compound & symmetry & system & theory & remark & result \\
\hline
La2O6PbTi & R3, #146 & - & DFT-r2SCAN & - & calculated widest gap near the Fermi level 2.740 eV; calculated gap between filled and empty levels 2.740 eV \\
Mo15Nb & Pm-3m, #221 & neutral B interstitial, 32-site supercell & DFT-r2SCAN & - & largest shift of a host atom 0.387 Å \\
Ta8Pd & I4/mmm & - & DFT-PBEsol & - & bulk modulus 212 GPa \\
Pd2AgGa & P4/mmm & - & DFT-r2SCAN & - & lattice constant a 2.937 Å; lattice constant c 7.048 Å; density 10.66 g/cm³; mean distance to the nearest neighbour 2.657 Å; shortest distance between two atoms 2.585 Å \\
As2Ga2In6PSb5 & Cm, #8 & - & MACE-MPA-0+D3(BJ) (machine-learned potential) & - & shear modulus (Hill average) 19.32 GPa; Young's modulus (Hill average) 51.31 GPa; highest zone-centre vibration of the computed cell 299.0 cm⁻¹; energy of mixing from GaIn3P3As and GaIn3Sb3As in the Pm structure 7.303 meV/atom; Poisson's ratio (Hill average) 0.328; Vickers hardness (empirical estimate) 2.918 GPa \\
Ni3Si4 & R-3m & (10-11) surface, 9.3 Å film & DFT-PBEsol & - & work function 4.91 eV \\
NTi2Zn & P6_3/mmc, #194 & Au substitutional on Ti, 25% Au doping & DFT-r2SCAN & - & density of states within about 0.4 eV of the Fermi level 0.352 states/eV per atom \\
InN8Sc3Y4 & R3m, #160 & neutral Sc monovacancy (site 3 of 3), 48-site supercell & BEEF-vdW & doubtful: the moment doesn't fit the electron count, so bands are partly filled on this k-mesh & net spin moment of the cell 2.545 μB; largest spin moment on one atom 0.244 μB \\
BiInZr6 & Pm-3, #200 & - & PET-OMAD-S (machine-learned potential) & - & volume 21.8 Å³/atom \\
(010)-oriented C2N2Ti3V surface & Cm, #8 & slab thickness = 7.4 Å & WC & - & calculated band gap 0.00 eV \\
CaCu2Ga3 & P6/mmm & neutral Ga-on-Cu antisite, 36-atom cell, from the pure elements & DFT-r2SCAN & - & formation energy 0.57 eV \\
MoRh4W & P-1, #2 & - & DFT-PBEsol & - & density of states within about 0.4 eV of the Fermi level 0.744 states/eV per atom; shear modulus (Hill average) 159.9 GPa; Young's modulus (Hill average) 409.4 GPa; highest zone-centre vibration of the computed cell 268.0 cm⁻¹; energy of mixing from MoRh2 and WRh2 in the Cmcm structure -0.471 meV/atom; Poisson's ratio (Hill average) 0.280 \\
(100)-oriented HfN2Ti surface & C2/m, #12 & slab thickness = 4.6 Å & DFT-PBEsol & - & work function 3.88 eV \\
Ir2NiRu3 & P3m1, #156 & - & DFT-PBEsol & - & volume 13.2 Å³/atom \\
IrTi4Zr & C2/m, #12 & - & PET-OMat-S (machine-learned potential) & - & lowest optical phonon at the zone centre (negative if imaginary) 113.1 cm⁻¹ \\
(10-10)-oriented Ba2MgSn6 surface & P-3m1, #164 & slab thickness = 6.0 Å & r²SCAN+rVV10+SOC & doubtful & density of states within about 0.2 eV of the Fermi level 0.391 states/eV per atom \\
Cr5MnRh6 & Cmmm, #65 & vanadium substitutional on Cr (site 3 of 3), 1 out of 15 & DFT-PBEsol & not the ground state; doubtful & density of states within about 0.4 eV of the Fermi level 1.042 states/eV per atom; spin polarisation near the Fermi level 15.32 %; net spin moment of the cell 2.38 μB; largest spin moment on one atom 2.586 μB \\
(010)-oriented C2Ca2Ni surface & P-3m1, #164 & slab thickness = 6.6 Å & DFT-HSE06 & doubtful: it includes the strain energy of another functional's geometry & surface energy 0.61 J/m2 \\
Ge5Se2Sn3Te6 & Cm, #8 & neutral Sn monovacancy (site 3 of 3), pure-element reservoirs, 48-atom supercell & rev-vdW-DF2 & doubtful: it includes the strain energy of another functional's geometry & formation energy 1.35 eV \\
Ir2Mg & P6_3/mmc, #194 & - & DFT-r2SCAN & - & formation energy -0.32 eV/atom \\
Al3La9N2 & P-3m1, #164 & - & HSE12s & - & density of states within about 0.4 eV of the Fermi level 0.655 states/eV per atom \\
FrAuCl3 & I4/mmm & S substituting for Cl (site 1 of 2), 1 in 24 & DFT-r2SCAN & - & substitution energy 2.37 eV \\
(0001)-oriented hcp Co surface & P6_3/mmc, #194 & slab thickness = 17.9 Å & PBEsol+DMFT & - & largest lasting moment of a d shell in the paramagnet 0.932 μB; largest instantaneous moment of a d shell 1.671 μB; mass enhancement of the quasiparticles 2.162 \\
Ti2V3Fe & R-3m & W substituting for Ti, 1 in 8 & DFT-r2SCAN & - & lattice constant a 4.993 Å; lattice constant c 11.61 Å; mean distance from the doped site to its 16 nearest neighbours 2.902 Å; change in volume per atom -0.618 % \\
Cu9Al2Ge & P4/mmm & neutral O interstitial, 48-atom cell, from the pure elements & DFT-r2SCAN & - & formation energy -0.92 eV \\
CoHfIn5 & P4/mmm, #123 & Cd substitutional on In (12-fold site), 1 out of 20 & DFT-PBEsol & - & substitution energy -0.25 eV \\
AgAuCuMg3Y3 & P3, #143 & neutral Au on the Y site, 27-site supercell & DFT-HSE06 & - & density of states within about 0.4 eV of the Fermi level 0.616 states/eV per atom \\
Ba2PdPt & P2_1/m, #11 & - & DFT-PBEsol & - & formation energy -0.61 eV/atom \\
Cd5S2SeTe2 & Cm, #8 & neutral S monovacancy (site 1 of 2), pure-element reservoirs, 30-atom supercell & DFT (LDA) & doubtful: it includes the strain energy of another functional's geometry & formation energy 3.29 eV \\
CMo3N5Nb3 & P3m1, #156 & neutral C on the N site (site 5 of 5), 48-site supercell & DFT-HSE06 & - & density of states within about 0.4 eV of the Fermi level 0.345 states/eV per atom \\
BrCs2I5K4 & Amm2, #38 & - & DFT-HSE06 & - & volume 49.8 Å³/atom \\
ScSe3Zr & P-6c2, #188 & - & DFT-r2SCAN & - & lattice constant a 6.616 Å; lattice constant c 6.429 Å; density 5.085 g/cm³; mean distance to the nearest neighbour 2.721 Å; mean distance from Se to its 4 nearest neighbours 2.724 Å \\